First-principles data

Calculations on the V_N× defect (site 1 of 6) in trigonal InAl₅N₆ in P3m1 (relative to the pure elements, supercell of 48 atoms) with PBEsol yield a formation enthalpy of 5.61 eV.
With LDA, we obtain for a neutral Ni-on-Y antisite in YNiGa in Pnma (24-atom cell, from the pure elements) (remark: doubtful: it includes the strain energy of another functional's geometry) a formation enthalpy of 3.00 eV.
With HSE06, we obtain for a neutral H interstitial in LaScCu4 in P6/mmm (24-atom cell, from the pure elements) (remark: doubtful: it includes the strain energy of another functional's geometry) a formation enthalpy of -0.31 eV.
With LDA, we obtain for the V_Tl× defect in rhombohedral LiTl₂TiCl₆ in R-3 (relative to the pure elements, supercell of 40 atoms) (remark: doubtful: it includes the strain energy of another functional's geometry) a formation enthalpy of 1.03 eV.
Calculations on a neutral vanadium-on-Mo antisite defect (next to 8 Mo) in tetragonal VMo₈ in I4/mmm (27-atom supercell, Mo-rich conditions) with HSE06 (remark: doubtful: it includes the strain energy of another functional's geometry) yield a formation enthalpy of 0.04 eV.
With vdW-DF-C09, we obtain for the V_Au× defect (site 2 of 4) in monoclinic Au₈Cu₄Bi in C2/m (relative to the pure elements, supercell of 26 atoms) (remark: doubtful: it includes the strain energy of another functional's geometry) a formation enthalpy of 1.41 eV.
Calculations on the V_Si× defect in orthorhombic ZrPdSi in Pnma (relative to the pure elements, supercell of 24 atoms) with LDA (remark: doubtful: it includes the strain energy of another functional's geometry) yield a formation enthalpy of 3.92 eV.
Calculations on a neutral As vacancy in Fr3Cu3As2 in R-3m (32-atom cell, from the pure elements) with PBEsol yield a formation enthalpy of 2.50 eV.
Calculations on the V_Rh× defect (next to 2 Pd, 8 Rh and 2 Ru) in tetragonal RuRh₆Pd in P4/mmm (relative to the pure elements, supercell of 32 atoms) with LDA (remark: doubtful: it includes the strain energy of another functional's geometry) yield a formation enthalpy of 2.37 eV.
Calculations on a neutral O vacancy in LuPO4 in I41/a (24-atom cell, from the pure elements) with HSE06 (remark: doubtful: it includes the strain energy of another functional's geometry) yield a formation enthalpy of 5.05 eV.
With PBEsol, we obtain for the Au_Ga× defect in tetragonal AuCu₅Ga₂ in I4/mmm (relative to the pure elements, supercell of 32 atoms) (remark: doubtful) a formation enthalpy of 0.30 eV.
With r2SCAN, we obtain for the V_Ge× defect (next to 2 S, 2 Se and 2 Te) in monoclinic Ge₆SSeTe₄ in Pm (relative to the pure elements, supercell of 24 atoms) a formation enthalpy of 0.00 eV.
Calculations on the V_O× defect (next to 1 Fe) in rhombohedral Ba₃FeO₄ in R-3c (relative to the pure elements, supercell of 32 atoms) with PBEsol yield a formation enthalpy of 4.81 eV.
Calculations on the Liᵢ× defect in orthorhombic K₂LiSb in Cmcm (relative to the pure elements, supercell of 32 atoms) with MS-PBEl (remark: doubtful: it includes the strain energy of another functional's geometry) yield a formation enthalpy of 1.03 eV.
Calculations on a neutral Zr vacancy (15-fold site) in Zr3Pd2Zn7 in C2/m (36-atom cell, from the pure elements) with HSE06 (remark: doubtful: it includes the strain energy of another functional's geometry) yield a formation enthalpy of 1.20 eV.
Calculations on a neutral Y vacancy in YSc4AlN6 in Pmm2 (48-atom cell, from the pure elements) with r2SCAN yield a formation enthalpy of 8.72 eV.
Calculations on a neutral Li interstitial in Mg4SnSiO8 in P3m1 (42-atom cell, from the pure elements) with r2SCAN yield a formation enthalpy of -0.50 eV.
With r²SCAN+rVV10, we obtain for the V_Ni× defect (site 1 of 2) in tetragonal MnNi₆Zn in P4/mmm (relative to the pure elements, supercell of 32 atoms) a formation enthalpy of 1.78 eV.
Calculations on a neutral Sr interstitial in SrAl2As2 in P63/mmc (40-atom cell, from the pure elements) with SevenNet-0+D3(BJ) (machine-learned potential) yield a formation enthalpy of -0.89 eV.
Calculations on the Liᵢ× defect in monoclinic Cd₅ZnS₅Se in Cm (relative to the pure elements, supercell of 36 atoms) with PBEsol+D3(BJ) (remark: doubtful: it includes the strain energy of another functional's geometry) yield a formation enthalpy of -0.11 eV.
Calculations on the Pd_Ni× defect in monoclinic Pd₃NiGe₄ in Pm (relative to the pure elements, supercell of 32 atoms) with LDA (remark: doubtful: it includes the strain energy of another functional's geometry) yield a formation enthalpy of -0.49 eV.
Calculations on the Mo_Ta× defect in cubic TaNbMoRh in F-43m (relative to the pure elements, supercell of 32 atoms) with r2SCAN yield a formation enthalpy of 0.98 eV.
With PBEsol, we obtain for the Oᵢ× defect in hexagonal Co₃GaGe₂ in P6/mmm (relative to the pure elements, supercell of 36 atoms) (remark: doubtful) a formation enthalpy of -0.21 eV.
With MACE-MPA-0 (machine-learned potential), we obtain for a neutral C interstitial in W4Ir5Zn in P4/mmm (40-atom cell, from the pure elements) a formation enthalpy of 0.64 eV.
Calculations on the V_Ga× defect (next to 3 N) in trigonal Ga₃N₂P in P3m1 (relative to the pure elements, supercell of 24 atoms) with r²SCAN+D3(BJ) yield a formation enthalpy of 4.81 eV.
With OFR2, we obtain for a neutral Al-on-Sn antisite in YAlSn2 in P4/mmm (32-atom cell, from the pure elements) (remark: doubtful: it includes the strain energy of another functional's geometry) a formation enthalpy of 0.15 eV.
With r2SCAN, we obtain for the Ga_In× defect in triclinic InGaB₂As₄ in P1 (relative to the pure elements, supercell of 32 atoms) a formation enthalpy of -0.57 eV.
Calculations on the Zr_Al× defect in rhombohedral Zr₂AlC in R-3m (relative to the pure elements, supercell of 28 atoms) with r2SCAN yield a formation enthalpy of 1.10 eV.
Calculations on the Nᵢ× defect in hexagonal Ca₃AsP₂ in P-62m (relative to the pure elements, supercell of 36 atoms) with r²SCAN+rVV10 yield a formation enthalpy of 0.25 eV.
Calculations on the Heᵢ× defect in tetragonal Ta₄CoSi in P4/mcc (relative to the pure elements, supercell of 24 atoms) with PBEsol yield a formation enthalpy of 3.72 eV.
With N12, we obtain for the Se_Al× defect (site 1 of 2) in triclinic ZnAl₂SeTe₃ in P1 (relative to the pure elements, supercell of 35 atoms) (remark: doubtful: it includes the strain energy of another functional's geometry) a formation enthalpy of 2.50 eV.
Calculations on the P_Al× defect (site 1 of 2) in triclinic Ga₄Al₂PAs₅ in P1 (relative to the pure elements, supercell of 24 atoms) with HSE06 (remark: doubtful: it includes the strain energy of another functional's geometry) yield a formation enthalpy of 3.38 eV.